[BEEF-vdW] (1 0 0)-oriented Mg5Sb surface (Cmmm), thickness t = 11.1 Å: density of electronic states g(E) within roughly 0.2 eV on either side of the Fermi level = 0.420 states/eV per atom
[r²SCAN] (11-20)-oriented Ni2MoSi3 surface (R3m), thickness t = 3.7 Å: density of electronic states g(E) within roughly 0.2 eV on either side of the Fermi level = 0.566 states/eV per atom
[HSE03+SOC] (10-10)-oriented Mo2Ta2CN surface (P-3m1), thickness t = 13.4 Å: density of electronic states g(E) within roughly 0.2 eV on either side of the Fermi level = 0.561 states/eV per atom
[HSE] (1 0 0)-oriented Ni2LaGeN surface (Cmcm), thickness t = 7.3 Å: density of electronic states g(E) within roughly 0.2 eV on either side of the Fermi level = 0.243 states/eV per atom
[HSEsol] Mn2Ge, (10-10) slab, roughly 14 Å in thickness, outermost Mn sites occupied by Fe: density of electronic states g(E) within roughly 0.2 eV on either side of the Fermi level = 0.343 states/eV per atom, spin polarization near the Fermi level = -23.25 %, max. atomic spin moment m_s = 3.750 μ_B
[vdW-DF-cx] Mg3Ir2CuIn3 (P-62m), (10-10) surface, 19.8 Å film (remark: doubtful): density of electronic states g(E) within roughly 0.2 eV on either side of the Fermi level = 0.404 states/eV per atom
[optPBE-vdW] Co2Ag2Cu3 (C2/m), (100) surface, 8.5 Å film: density of electronic states g(E) within roughly 0.2 eV on either side of the Fermi level = 0.736 states/eV per atom, spin polarization near the Fermi level = -62.70 %, max. atomic spin moment m_s = 1.818 μ_B
[r²SCAN] TiAl12 (Im-3), (001) surface, 7.6 Å film: density of electronic states g(E) within roughly 0.2 eV on either side of the Fermi level = 0.344 states/eV per atom
[GGA-PBEsol] (1 1 0)-oriented NiTiHf2 surface (P4/mmm), thickness t = 4.4 Å: density of electronic states g(E) within roughly 0.2 eV on either side of the Fermi level = 1.068 states/eV per atom
[r²SCAN] V4W3Mn (P4/mmm), (110) surface, 6.4 Å film: density of electronic states g(E) within roughly 0.2 eV on either side of the Fermi level = 1.085 states/eV per atom
[r²SCAN] Au3Ag2 (P4/m), (110) surface, 18.0 Å film: density of electronic states g(E) within roughly 0.2 eV on either side of the Fermi level = 0.243 states/eV per atom
[GGA-PBEsol] Zn2Ca2Sr, (100) slab, thickness t ≈ 9 Å (ordered-cell indices), Ba substitution at the outermost Ca sites (remark: doubtful): density of electronic states g(E) within roughly 0.2 eV on either side of the Fermi level = 1.029 states/eV per atom